Q: What does r2SCAN+D3(BJ) give for C9H9ClO3 (P21, monoclinic)?
A: The shortest distance from H to its first shell of neighbours is 1.008 Å and the longest distance from H to its first shell of neighbours is 1.092 Å.

Q: What does rVV10 give for C22H12S2 (P21)?
A: The shortest distance from H to its first shell of neighbours is 1.090 Å and the longest distance from H to its first shell of neighbours is 1.092 Å.

Task: estimate the HSE06+D3 result for C2H4N2Se2 (P21/c, monoclinic).
Answer: shortest distance from H to its first shell of neighbours 1.028 Å and longest distance from H to its first shell of neighbours 1.085 Å

Task: estimate the HSE06+D3 result for C7H8N4S (P21, monoclinic).
Answer: shortest distance from H to its first shell of neighbours 1.024 Å and longest distance from H to its first shell of neighbours 1.092 Å

Q: What does r2SCAN+D3(BJ) give for C20H14N2S6 (P21/c)?
A: The shortest distance from H to its first shell of neighbours is 1.082 Å and the longest distance from H to its first shell of neighbours is 1.089 Å.

Q: What does r2SCAN give for H4MnO2Cl2 (C2/m, monoclinic) (remark: not the ground state)?
A: The shortest distance from H to its first shell of neighbours is 0.976 Å and the longest distance from H to its first shell of neighbours is 0.976 Å.

Task: estimate the HSE06+D3 result for LiH3N3C3Se3Cl (R3m, rhombohedral) (at 2 GPa) (remark: doubtful: two programs disagree under rev-vdW-DF2).
Answer: shortest distance from H to its first shell of neighbours 1.019 Å and longest distance from H to its first shell of neighbours 1.019 Å

Task: estimate the HSE06+D3 result for C10H6O6 (C2/c, monoclinic).
Answer: shortest distance from H to its first shell of neighbours 1.009 Å and longest distance from H to its first shell of neighbours 1.077 Å

Q: What does r2SCAN+D3(BJ) give for C2H8IN (C2/m, monoclinic)?
A: The shortest distance from H to its first shell of neighbours is 1.040 Å and the longest distance from H to its first shell of neighbours is 1.088 Å.

Task: estimate the HSE06+D3 result for C14H24Ge2 (C2/m, monoclinic).
Answer: shortest distance from H to its first shell of neighbours 1.083 Å and longest distance from H to its first shell of neighbours 1.091 Å

Task: estimate the r2SCAN+D3(BJ) result for C16H10ZnN4S4 (C2, monoclinic).
Answer: shortest distance from H to its first shell of neighbours 1.082 Å and longest distance from H to its first shell of neighbours 1.083 Å

Task: estimate the r2SCAN+D3(BJ) result for C10H4Br2N4S4 (P21/c, monoclinic).
Answer: shortest distance from H to its first shell of neighbours 1.079 Å and longest distance from H to its first shell of neighbours 1.081 Å